Simulation summary

r²SCAN+rVV10 gives Lu₃Se₄ [C2/m, no. 12] a density of 8.05 g/cm³, an energy above competing phases of -8 meV/atom, a cohesive energy of 5.56 eV/atom and a states at Fermi level of 0.25 per eV per atom.

r²SCAN gives the (001) surface of CsPO3 [P-421c] a surface energy of 0.25 J/m2.

r²SCAN+rVV10 predicts that CaO2 [P3121] has a density of 3.17 g/cm³, an energy above competing phases of 18 meV/atom and a cohesive energy of 4.85 eV/atom. When CaO2 (I4/mmm) is measured, the density is 3.23 g/cm³.

Meep, on r²SCAN+rVV10 with the gap of HSE06 gives chalcopyrite AlAgSe₂ a wire-grid extinction ratio at 193 nm of 33.5 dB and a wire-grid transmittance at 193 nm of 25 %.